crystal & case & method & remark & ¹⁷O quadrupole coupling C_Q (eQV_zz/h) [MHz] \\
\hline
a-InGaZnO$_{4}$ (low density, 4.75 g/cc) & O atom (bonded to 1 In and 3 Zn; 3.79 Å from the defect) at an O vacancy holding two H (charge 0; as two H on metals; the missing O was bonded to 2 In and 1 Zn; nearest metals In at 2.1 Å, In at 2.5 Å, Zn at 2.5 Å, Zn at 2.6 Å and Zn at 3.7 Å) & HSE06 on r²SCAN geometries & such values missed their lab check; a learned potential made the glass & 0.72 \\